1. initially bare Si(100), with buckled dimers (p(2×2)), after adding 13.5 F per nm², one impact of a neutral 25 eV Ne atom, incident along the normal, on a line that passes 0.72 Å from F 1.0 Å above the top and 1.81 Å from Si 0.2 Å below the top, slab at 0 K, depths below the host's highest atom, negative above it: r2SCAN molecular dynamics (remark: one trajectory, not a mean) kinetic energy of the slab (at 27.4 fs) 9.80 eV, kinetic energy of the slab (at 34.4 fs) 7.35 eV, kinetic energy of the slab (at 51.6 fs) 8.72 eV, kinetic energy of the slab (at 80.6 fs) 8.57 eV, kinetic energy of the slab (at 121.5 fs) 9.14 eV, kinetic energy of the slab (at 148.1 fs) 8.54 eV